crystal & space group & system & theory & calculated bandgap energy [eV] \\
\hline
IrAg2CuAl4 & P3m1 & ε_biax = +1.5% in the (0001) plane & DFT (PBEsol) & 0.0 \\
TiP & Fm-3m & fixed ScP cell & HSE06 hybrid DFT & 0.0 \\